Simulation summary

rVV10 predicts that Cu3AuF8 (No. 12) (remark: not the ground state) has a volume of 13 Å³ per atom.